Computed values

crystal; case; method; remark; reaction energy at infinite separation of the adsorbed species [eV]
reaction Ru(Me-amd)2* + H* → Ru(Me-amd)* + HMe-amd* on Ru(10-11); HMe-amd: N,N'-dimethylacetamidine, Me-amd: N,N'-dimethylacetamidinate; RPBE//rev-vdW-DF2; this method puts whole depositions too far uphill; 0.27